Simulation summary

* fluorine-passivated α-Al₂O₃(0001) with 10.2 fluorine atoms per nm², reaction Al(THF)* + THF(g) → Al(THF)2* at a top Al atom (originally bonded to 3 F and 3 O), rebuilt surface structure, A_cell = 1.37 nm²: HSE06-D3(BJ)//r2SCAN+rVV10 (remark: not checked against measurements; a state may be metastable; the surface has many rebuilt forms, and lower ones may exist) reaction energy for uptake of the ligand -0.37 eV
* amorphous phase of In-Ga-Zn-O with 10:1:1 cation stoichiometry, In atom (bonded to 5 O; to 6 O without the defect; 2.58 Å from the defect) at interstitial H (charge +1; as a hydroxyl; nearest metals Ga at 2.4 Å, In at 2.6 Å, In at 2.8 Å, In at 2.9 Å and Zn at 3.2 Å): LAK on r2SCAN geometries (remark: such values missed their lab check, which had only other elements; a learned potential made the glass; includes a lasting rearrangement of the glass) nuclear quadrupole interaction constant C_Q(¹¹⁵In) 297 MHz
* chlorine-doped Zn₂SnO₄ (P₄₁₂₂) with Cl substituting on 1.56% of O sites (7.7×10²⁰ cm⁻³), periodic array of neutral dopants, site beside 3 Zn and 1 Sn, at the undoped r2SCAN lattice, no spin-orbit coupling: TASK on r2SCAN geometries (remark: the same calculation in HSE06 missed its lab check) m*_opt ∥ c (undoped host, rigid bands, same n) 0.421 m0, free-carrier optical mass for light polarized perpendicular to c (rigid-band host, equal electron concentration) 0.414 m0
* 5-atom Ni cluster on β-Si₃N₄(10-10) with 4.5 NH₂ and 4.5 NH per nm², best structure from the search, no reaction with the substrate: DFT (PBEsol) (remark: the same calculation in r2SCAN+rVV10 missed its lab check; an atom lies within the surface; rests on an intact structure that is metastable against reacting with the surface; the program warned about an electronic state) per-atom energy with the bulk metal as zero 1.87 eV, cluster binding energy per atom with respect to atoms in vacuum (> 0 if bound) 3.59 eV, splitting energy into 3-atom + 2-atom adsorbed clusters 2.38 eV
* bare W(110) slab, surface W atom (bonded to 10 W, and to Si of the adsorbate; level with the adsorbate-free surface's top heavy atom) beside reacted Si(nPr)(OMe)3 (split into C5H13O2Si (on W) and CH3O (on W)), at a coverage of 0.67/nm²: r2SCAN+rVV10 (remark: other products may be lower) shortest W-W bond distance 2.69 Å, d_max(W–W) 3.20 Å, W–Si bond length to the adsorbate 2.52 Å
* O at an interstitial site in amorphous In-Zn oxide (In:Zn = 2:1 at. ratio), at a site where it sits at charge 0 as a peroxide ion, one O bonded to In at 2.21, 2.27 and 2.27 Å, the other O to In at 2.09, 2.36 and 2.64 Å: r2SCAN meta-GGA (remark: a learned potential made the glass; not checked against measurements, and a related check on crystals missed; a single hole may be bound too weakly; one site in one model; includes a lasting rearrangement of the glass) effective electron correlation energy (U) 0.22 eV
* gas-phase dissociative electron attachment e⁻ + GaCl2(iPr-amd) → GaCl(iPr-amd)⁻ + Cl, iPr-amd: N,N'-diisopropylacetamidinato: PBE0-D3(BJ)//ωB97X-D3(BJ) (remark: not checked against measurements) 0 K thermochemical limit for the reaction 2.82 eV
* hydrogenated amorphous silicon carbide (SiC:H) with 42% H (modelled as Si40C44H60), reaction Si-Si + H2S → Si-SH + H-Si of one molecule with one Si-Si bond, at one 2.21 Å bond picked for a low transition state, with the attacked Si bonded to 1 H, 2 C and 1 Si, and the leaving Si to 3 C and 1 Si at angles of 88°, 100° and 115° to the bond, in the product: r2SCAN+rVV10 (remark: the glass is a bond-switching model; other bonds change too; the attacked bond doesn't fully break) Bader effective charge of the Si being attacked 2.58 e, net Bader charge on the departing Si 2.69 e, net Bader charge on the reacting molecule's S -0.57 e, net atomic charge of the transferred H from Bader analysis -0.79 e
* Au substituting for Cu at the Σ5 (210)[001] symmetric tilt grain boundary in fcc Cu, one Au atom per 0.14 nm² of boundary, pulled along its normal at 0 K with the lateral lattice held, 30-site bicrystal 3.6 Å across at its narrowest with boundaries 12 Å apart, strain counted from the clean bicrystal's length, tension positive: r2SCAN meta-GGA tensile stress at 18% strain 18.2 GPa, tensile stress at 21% strain 19.3 GPa
* Si-O bond cleavage in Si(OH)₂F-OH by H₂PO₄⁻ in aqueous solution, 3 additional explicit water molecules, 1 M etchant, associative pathway, not the lowest path found: PBE0-D3(BJ)/SMD//B3LYP-D4 (remark: this method missed its lab check) activation free energy at 25 °C (largest rise from the reactants or any earlier minimum) 40.8 kJ mol⁻¹
* bare NiSi(010), in the setting Pnma, whose b is the shortest axis, C atom (bonded to 3 H and O; one of 4 alike) of intact adsorbed Ti(OMe)4, coverage 0.89 per nm²: r2SCAN on r2SCAN+rVV10 geometries (remark: the thin slab distorts; the surface is metastable, as it has a lower form; partly dissociated, with a bond stretched by over 18%) Bader atomic charge q(C) in the electronic ground state 0.44 e, C Bader charge (core-hole state, incl. hole charge) -0.63 e, number of electrons gained by the adsorbate on core-hole formation from Bader analysis, which overestimates the charge transfer 0.53, max–min spread in initial-state C 1s chemical shifts among like atoms 0.34 eV
* Si₀.₅Ge₀.₅(100)-2×1 passivated with one chlorine atom per dimer atom, one impact of a neutral 35 eV Ar atom, normal incidence, aimed 0.1 Å from the highest atom (Cl), path passing 0.10 Å from Cl 2.0 Å above the top and 0.75 Å from Ge at the top, slab at 0 K: r2SCAN+rVV10 on r2SCAN geometries (remark: not checked against measurements; a longer run might end differently; one trajectory, not a mean) residual energy change ΔE (relaxed slab and departed species at rest minus unperturbed slab and free projectile) 5.18 eV
* α-cristobalite SiO₂(101) with a single-silanol density of 4.9 nm⁻², band of the bend of OH bonded to Ga (2 modes per cell) at the reacting site before the step Ga-O-H* + HfCl4 → Ga-O-HfCl3* + HCl (earlier: GaMe3 binds at O-H and loses Me as CH4, then H2O replaces the grafted group's Me with OH, releasing CH4 (twice)), 1.6 nm² surface cell: DFT (PBEsol) (remark: not checked against measurements; another conformer than in r2SCAN+rVV10; rough, from few k-points) I_IR per cell (in-plane, x + y) 300 km/mol
* zinc blende InP (F-43m), vacancy–Se defect pair (V_P–Se_P), charge +1, spin 1/2, about C1 symmetry, nucleus: In with 3 P at 2.55 to 2.60 Å and 1 In at 3.14 Å, with the most spin: PBEsol on HSE06 geometries (remark: this charge is never the stable one) Voronoi atomic spin population ρ 0.186 electrons
* 3C-GaP, Sn-for-P substitution, charge 0, spin 1/2, about C1 symmetry, nucleus: Sn with 4 Ga at 2.52 to 2.66 Å, part of the defect and with the most spin: HSE06 hybrid DFT Voronoi atomic spin population ρ 0.281 electrons, l = 0 projected spin population in the atom's PAW sphere 0.001 electrons, atomic p spin population ρ_p (PAW sphere) 0.188 electrons, N_d↑ − N_d↓ in the atom's PAW sphere 0.007 electrons
* amorphous WO₃ network, one Ar atom: transition-state theory on rev-vdW-DF2 on r2SCAN+rVV10 geometries (remark: not checked against measurements; a learned potential made the glass; its cells are open ones, with large voids; may hold only below about 10^5 Pa; uncertain by an order of magnitude or more; a real film may be far more permeable; in some cells one of the path's saddles is unconfirmed, so the barrier may be too low, or a lower path may be missing, or the top is approximate, as no saddle converged) 3-cell median of log₁₀ permeability at 25 °C in the dilute limit, with permeability in mol·m/(m²·s·Pa) -12.3
* deposition of MoSi₂(s) from MoCl₄(g) and 4 SiH₂I₂(g), releasing 2 SiCl₂(g) and 8 HI(g): CCSD(T) with measured sublimation enthalpies and rev-vdW-DF2's formation energy of the solid reaction enthalpy ΔH at T = 298 K 2.47 eV
* α-GaN, S-for-N substitution, charge +1, C3v symmetry, local vibrational mode: the highest of 2, in a phonon gap: r2SCAN meta-GGA (remark: its lab check passed, but had no case like this) Δω_harm (³²S → ³⁴S, defect S atom) -9.3 1/cm
* Al₇GaN₈ (Cm), Sc-for-Ga substitution, atomically ordered alloy, each species in equilibrium with its pure elemental phase: HSE06 hybrid DFT (remark: a hybrid suits this metal reservoir poorly; not checked against measurements) defect formation energy with E_F halfway between the VBM and CBM -1.82 eV, defect charge state q (E_F at midgap) 0.00 e, energy of formation for net charge 0 with the electron chemical potential at the VBM -1.82 eV
* amorphous In-Ga-Zn oxide (In:Ga:Zn = 2:3:1), O atom (bonded to 4 In; 2.56 Å from the defect) at an O vacancy (charge +2; the missing O was bonded to 4 In; nearest metals In at 2.2 Å, In at 2.4 Å, In at 2.6 Å, Ga at 2.7 Å and In at 2.8 Å): HSE06 on r2SCAN geometries (remark: such values missed their lab check; a learned potential made the glass) ¹⁷O NMR quadrupolar coupling parameter C_Q -2.79 MHz
* diamond cubic Si (Fd-3m), B on Si's site next to Se on Si's site, charge 0, spin 1/2, about Cs symmetry, nucleus: Si with 4 Si at 2.36 Å, 5.85 Å from the atom with the most spin, mean of 4 alike: HSE06 hybrid DFT (remark: probably depends on the cell's size; the isotropic part lacks core polarization) ²⁹Si HFC A_xx (principal value of smallest magnitude) -14.5 MHz, ²⁹Si hyperfine parameter A_2 (principal values ordered by magnitude) -14.6 MHz, ²⁹Si HF tensor principal value A_ii (largest in magnitude) -15.7 MHz
* In-Y codoped zincblende AlN with 12.5% and 12.5% of the cations replaced, respectively, cell and ions relaxed to zero stress, single Al₃₆In₆Y₆N₄₈ SQS cell: r2SCAN+rVV10 (remark: not checked against measurements) ΔE vs. wurtzite (B4) 58.3 meV per formula unit
* hexagonal La2O3 (P-3m1), Ti on La's site, charge +2, spin 1/2, about Cs symmetry, nucleus: Ti with 4 O at 1.82 to 1.84 Å, part of the defect, 3.32 Å from the atom with the most spin: HSE06 hybrid DFT (remark: transition-metal guests' couplings missed their lab check) ⁴⁷Ti isotropic hyperfine coupling constant 0.77 MHz, dipolar hyperfine constant T for ⁴⁷Ti (A∥ = a_iso + 2T) -0.09 MHz
* bare (100) face of TiN, C atom (in C9H24N3Zr; bonded to 3 H and N; one of 3 alike) of the adsorbed product of the step Zr(NEtMe)4 → Zr(NEtMe)3* + NEtMe*, at a coverage of 0.86/nm²: r2SCAN ΔSCF on r2SCAN+rVV10 geometries (remark: not checked against measurements; the product may have lower forms) initial-state part of the C 1s shift (relative to C bonded to 3 H and N in gaseous Zr(NEtMe)4, a mean over 4 such atoms, after adding the adsorbate-free surface's work function) 0.50 eV
* (-111)-oriented monoclinic ZrO₂ after surface hydroxylation (4.5 × 10¹⁴ OH/cm² in bridging sites), surface O atom (bonded to H and Zr, and to Mg of the adsorbate; 0.5 Å above the adsorbate-free surface's top heavy atom) beside intact adsorbed MgCp2, at a coverage of 0.75/nm²: HSE06 ΔSCF on r2SCAN+rVV10 geometries (remark: its lab check passed, but had no case like this; partly dissociated, with a bond stretched by over 18%; a bond of the surface opens) BE(O 1s) relative to E_vac of the surface prior to adsorption (single-line experimental calibration) 536.06 eV, ΔBE(O 1s) vs. the substrate peak 1.42 eV
* inverse spinel SnZn₂O₄ (P4₁22), interstitial Co, best-case growth conditions for incorporation, μ_Co = 0 eV with the elemental standard state as zero: r2SCAN with HSE06 band edges (remark: a lower state may be missing; an unsure finite-size correction; the guest may have taken a host atom's site; not checked against measurements) energy of formation for net charge +4 with the electron chemical potential at the VBM -5.43 eV
* sinoite (Si₂N₂O), P–C defect pair (P_Si–C_N), charge +1, spin 1/2, about C1 symmetry, nucleus: Si with 1 O at 1.69 Å and 3 N at 1.71 Å, 4.29 Å from the atom with the most spin: r2SCAN on HSE06 geometries Voronoi atomic spin population ρ 0.002 electrons
* β-Ga2O3 (C2/m), Be on Ga's site next to a vacancy of O, charge 0, spin 1/2, on the Ga site with 4 O at a mean 1.84 Å and the O site with 3 Ga at a mean 1.91 Å, about Cs symmetry, nucleus: O with 4 Ga at 1.88 to 2.07 Å, 2.06 Å from the atom with the most spin: HSE06 hybrid DFT (remark: this charge is never the stable one) atomic p spin population ρ_p (PAW sphere) 0.043 electrons
* Si–Ge bond oxidation by aqueous H₂O₂/NH₃ in the Si(GeH₃)₃-GeH₃ cluster model of SiGe, microsolvated by 3 additional waters, 1 M etchant with its components preassociated, oxidation via a stepwise route: LC-ωPBE-D3(BJ)/SMD//B3LYP-D4 (remark: this method missed its lab check; ωB97M-V's barriers for Ge and SiGe are far above those from measured etch rates) activation free energy at 25 °C (largest rise from the reactants or any earlier minimum) 125.6 kJ mol⁻¹, log₁₀(k_TST/s⁻¹) per bond (25 °C, [preassociated etchant] = 1 M) -9.2
* amorphous Si4O5N2, reaction Si-O + HCl → Si-Cl + H-O of one molecule with one Si-O bond, at one 1.64 Å bond picked as typical, with the attacked Si bonded to 3 O and 1 N, and the leaving O to 2 Si at an angle of 117° to the bond, with the molecule beside it, before it reacts: r2SCAN+rVV10 (remark: a learned potential made the glass) Si(attacked)–O(leaving) distance 1.64 Å, d(Si–Cl) between the attacked atom and the Cl from the molecule 4.99 Å, separation between the incoming molecule's Cl and the transferred H 1.28 Å, internuclear distance r from the migrating H to the leaving-group O 2.67 Å
* hafnon (HfSiO₄), vacancy–Si defect pair (V_Hf–Si_Hf), charge -1, spin 1/2, about C1 symmetry, nucleus: Hf with 8 O at 2.10 to 2.26 Å, 4.55 Å from the atom with the most spin: PBEsol on HSE06 geometries (remark: the isotropic part lacks core polarization) Hf-177 isotropic HFCC -1.23 MHz, dipolar ¹⁷⁷Hf hyperfine coupling constant T (A∥ = a_iso + 2T) -0.07 MHz
* pristine m-HfO₂(-111) surface, band of the symmetric Si-Cl stretch of Cl bonded to Si (mixed with the Si-Cl stretch of Cl bonded to Hf and Si; one mode per cell) at the reacting site after the step SiCl4 → SiCl3* + Cl*, 1.3 nm² surface cell: rev-vdW-DF2 (remark: such values missed their lab check in r2SCAN+rVV10; the product may have lower forms) harmonic frequency 535 1/cm